Simulation summary

r2SCAN+rVV10 gives Zn3Ba4 (I4/mmm) an intraband plasma frequency of 2.71 eV, a Fermi velocity vF (rms) of 4.16 ×10⁵ m/s, a figure of merit ρ0λ of 29.2 ×10⁻¹⁶ Ω m², a lowest free-carrier plasma energy of 1.91 eV, a highest plasma frequency ωp in any direction of 3.04 eV and a resistivity scaling figure of merit ρλ for the best axis of 23.2 ×10⁻¹⁶ Ω m².

r2SCAN predicts that ZnNiSi (Pnma) has an intraband plasma frequency of 3.93 eV, a Fermi velocity vF (rms) of 5.17 ×10⁵ m/s, a figure of merit ρ0λ of 17.6 ×10⁻¹⁶ Ω m², a lowest free-carrier plasma energy of 3.50 eV, a highest plasma frequency ωp in any direction of 4.33 eV and a resistivity scaling figure of merit ρλ for the best axis of 15.7 ×10⁻¹⁶ Ω m².

r2SCAN gives CuCo2La2 (Immm) an intraband plasma frequency of 2.59 eV, a Fermi velocity vF (rms) of 3.04 ×10⁵ m/s, a figure of merit ρ0λ of 23.9 ×10⁻¹⁶ Ω m², a lowest free-carrier plasma energy of 2.15 eV, a highest plasma frequency ωp in any direction of 3.12 eV and a resistivity scaling figure of merit ρλ for the best axis of 15.9 ×10⁻¹⁶ Ω m².

r2SCAN predicts that Zr2Ni6Si (C2/m) has an intraband plasma frequency of 3.20 eV, a Fermi velocity vF (rms) of 2.71 ×10⁵ m/s, a figure of merit ρ0λ of 14.0 ×10⁻¹⁶ Ω m², a lowest free-carrier plasma energy of 2.86 eV, a highest plasma frequency ωp in any direction of 3.41 eV and a resistivity scaling figure of merit ρλ for the best axis of 12.3 ×10⁻¹⁶ Ω m².

r2SCAN gives ZnV2C MAX phase an intraband plasma frequency of 2.21 eV, a Fermi velocity vF (rms) of 2.31 ×10⁵ m/s, a figure of merit ρ0λ of 25.2 ×10⁻¹⁶ Ω m², a lowest free-carrier plasma energy of 2.16 eV, a highest plasma frequency ωp in any direction of 2.24 eV and a resistivity scaling figure of merit ρλ for the best axis of 24.0 ×10⁻¹⁶ Ω m².

r2SCAN predicts that Zn6Cu6Y (Immm) has an intraband plasma frequency of 4.62 eV, a Fermi velocity vF (rms) of 5.39 ×10⁵ m/s, a figure of merit ρ0λ of 13.8 ×10⁻¹⁶ Ω m², a lowest free-carrier plasma energy of 4.46 eV, a highest plasma frequency ωp in any direction of 4.76 eV and a resistivity scaling figure of merit ρλ for the best axis of 13.1 ×10⁻¹⁶ Ω m².

r2SCAN predicts that Mg6ScY3 (P2_1/m) has an intraband plasma frequency of 2.35 eV, a Fermi velocity vF (rms) of 2.74 ×10⁵ m/s, a figure of merit ρ0λ of 26.7 ×10⁻¹⁶ Ω m², a lowest free-carrier plasma energy of 2.17 eV, a highest plasma frequency ωp in any direction of 2.61 eV and a resistivity scaling figure of merit ρλ for the best axis of 22.7 ×10⁻¹⁶ Ω m².

r2SCAN+rVV10 gives Ag3ScSr2Sb4 (P-4m2) an intraband plasma frequency of 4.25 eV, a Fermi velocity vF (rms) of 6.56 ×10⁵ m/s, a figure of merit ρ0λ of 23.6 ×10⁻¹⁶ Ω m², a lowest free-carrier plasma energy of 0.74 eV, a highest plasma frequency ωp in any direction of 5.17 eV and a resistivity scaling figure of merit ρλ for the best axis of 16.2 ×10⁻¹⁶ Ω m².

r2SCAN predicts that YMgPd4In2 (R-3m) has an intraband plasma frequency of 5.34 eV, a Fermi velocity vF (rms) of 7.93 ×10⁵ m/s, a figure of merit ρ0λ of 14.3 ×10⁻¹⁶ Ω m², a lowest free-carrier plasma energy of 4.33 eV, a highest plasma frequency ωp in any direction of 5.78 eV and a resistivity scaling figure of merit ρλ for the best axis of 12.4 ×10⁻¹⁶ Ω m².

r2SCAN gives GaCuHf2 (Amm2) an intraband plasma frequency of 4.40 eV, a Fermi velocity vF (rms) of 4.15 ×10⁵ m/s, a figure of merit ρ0λ of 11.2 ×10⁻¹⁶ Ω m², a lowest free-carrier plasma energy of 3.49 eV, a highest plasma frequency ωp in any direction of 5.29 eV and a resistivity scaling figure of merit ρλ for the best axis of 8.49 ×10⁻¹⁶ Ω m².

r2SCAN gives ZnFe2Hf3 (P4/mmm) an intraband plasma frequency of 3.29 eV, a Fermi velocity vF (rms) of 3.74 ×10⁵ m/s, a figure of merit ρ0λ of 18.0 ×10⁻¹⁶ Ω m², a lowest free-carrier plasma energy of 1.49 eV, a highest plasma frequency ωp in any direction of 3.89 eV and a resistivity scaling figure of merit ρλ for the best axis of 13.1 ×10⁻¹⁶ Ω m².

r2SCAN gives AuCu2Sc8 (C2/m) an intraband plasma frequency of 1.87 eV, a Fermi velocity vF (rms) of 2.22 ×10⁵ m/s, a figure of merit ρ0λ of 36.9 ×10⁻¹⁶ Ω m², a lowest free-carrier plasma energy of 0.86 eV, a highest plasma frequency ωp in any direction of 2.88 eV and a resistivity scaling figure of merit ρλ for the best axis of 18.5 ×10⁻¹⁶ Ω m².

r2SCAN predicts that Pd4ZrHf2As4 (Pm) has an intraband plasma frequency of 0.98 eV, a Fermi velocity vF (rms) of 2.81 ×10⁵ m/s, a figure of merit ρ0λ of 154 ×10⁻¹⁶ Ω m², a lowest free-carrier plasma energy of 0.72 eV, a highest plasma frequency ωp in any direction of 1.12 eV and a resistivity scaling figure of merit ρλ for the best axis of 104 ×10⁻¹⁶ Ω m².

r2SCAN+rVV10 predicts that SnIrBa2N (P4/mmm) has an intraband plasma frequency of 4.19 eV, a Fermi velocity vF (rms) of 5.11 ×10⁵ m/s, a figure of merit ρ0λ of 16.7 ×10⁻¹⁶ Ω m², a lowest free-carrier plasma energy of 3.53 eV, a highest plasma frequency ωp in any direction of 5.27 eV and a resistivity scaling figure of merit ρλ for the best axis of 11.6 ×10⁻¹⁶ Ω m².

r2SCAN gives La11Ag4Al9 (Cmmm) an intraband plasma frequency of 2.22 eV, a Fermi velocity vF (rms) of 3.00 ×10⁵ m/s, a figure of merit ρ0λ of 32.1 ×10⁻¹⁶ Ω m², a lowest free-carrier plasma energy of 1.63 eV, a highest plasma frequency ωp in any direction of 2.99 eV and a resistivity scaling figure of merit ρλ for the best axis of 18.0 ×10⁻¹⁶ Ω m².

r2SCAN gives Mg8Ru (I4/mmm) an intraband plasma frequency of 3.99 eV, a Fermi velocity vF (rms) of 6.58 ×10⁵ m/s, a figure of merit ρ0λ of 21.8 ×10⁻¹⁶ Ω m², a lowest free-carrier plasma energy of 3.82 eV, a highest plasma frequency ωp in any direction of 4.31 eV and a resistivity scaling figure of merit ρλ for the best axis of 19.8 ×10⁻¹⁶ Ω m².

r2SCAN predicts that dhcp cobalt has an intraband plasma frequency of 7.11 eV, a Fermi velocity vF (rms) of 5.80 ×10⁵ m/s, a figure of merit ρ0λ of 7.22 ×10⁻¹⁶ Ω m², a lowest free-carrier plasma energy of 7.09 eV, a highest plasma frequency ωp in any direction of 7.11 eV and a resistivity scaling figure of merit ρλ for the best axis of 7.06 ×10⁻¹⁶ Ω m².

r2SCAN predicts that Ga9AgY2 (P4/mmm) has an intraband plasma frequency of 5.07 eV, a Fermi velocity vF (rms) of 8.10 ×10⁵ m/s, a figure of merit ρ0λ of 16.6 ×10⁻¹⁶ Ω m², a lowest free-carrier plasma energy of 3.97 eV, a highest plasma frequency ωp in any direction of 5.53 eV and a resistivity scaling figure of merit ρλ for the best axis of 14.4 ×10⁻¹⁶ Ω m².

r2SCAN gives PdHoGe (Pmmn) an intraband plasma frequency of 3.21 eV, a Fermi velocity vF (rms) of 4.98 ×10⁵ m/s, a figure of merit ρ0λ of 25.3 ×10⁻¹⁶ Ω m², a lowest free-carrier plasma energy of 2.68 eV, a highest plasma frequency ωp in any direction of 3.83 eV and a resistivity scaling figure of merit ρλ for the best axis of 18.9 ×10⁻¹⁶ Ω m².

r2SCAN predicts that AuPt8Ni2 (C2/m) has an intraband plasma frequency of 3.92 eV, a Fermi velocity vF (rms) of 3.27 ×10⁵ m/s, a figure of merit ρ0λ of 12.4 ×10⁻¹⁶ Ω m², a lowest free-carrier plasma energy of 3.78 eV, a highest plasma frequency ωp in any direction of 4.05 eV and a resistivity scaling figure of merit ρλ for the best axis of 10.9 ×10⁻¹⁶ Ω m².

r2SCAN gives RuBa3N3 (Cmcm) an intraband plasma frequency of 0.49 eV, a Fermi velocity vF (rms) of 1.24 ×10⁵ m/s, a figure of merit ρ0λ of 295 ×10⁻¹⁶ Ω m², a lowest free-carrier plasma energy of 0.42 eV, a highest plasma frequency ωp in any direction of 0.56 eV and a resistivity scaling figure of merit ρλ for the best axis of 240 ×10⁻¹⁶ Ω m².

r2SCAN predicts that Au2Ti4CN (P-3m1) has an intraband plasma frequency of 3.03 eV, a Fermi velocity vF (rms) of 3.12 ×10⁵ m/s, a figure of merit ρ0λ of 17.6 ×10⁻¹⁶ Ω m², a lowest free-carrier plasma energy of 2.66 eV, a highest plasma frequency ωp in any direction of 3.19 eV and a resistivity scaling figure of merit ρλ for the best axis of 16.2 ×10⁻¹⁶ Ω m².

r2SCAN predicts that ZnAu3Ag7 (P3m1) has an intraband plasma frequency of 5.45 eV, a Fermi velocity vF (rms) of 9.02 ×10⁵ m/s, a figure of merit ρ0λ of 15.9 ×10⁻¹⁶ Ω m², a lowest free-carrier plasma energy of 5.38 eV, a highest plasma frequency ωp in any direction of 5.60 eV and a resistivity scaling figure of merit ρλ for the best axis of 14.7 ×10⁻¹⁶ Ω m².

r2SCAN gives Al2Fe3W (P4/mmm) an intraband plasma frequency of 3.19 eV, a Fermi velocity vF (rms) of 3.20 ×10⁵ m/s, a figure of merit ρ0λ of 16.5 ×10⁻¹⁶ Ω m², a lowest free-carrier plasma energy of 2.18 eV, a highest plasma frequency ωp in any direction of 3.59 eV and a resistivity scaling figure of merit ρλ for the best axis of 13.0 ×10⁻¹⁶ Ω m².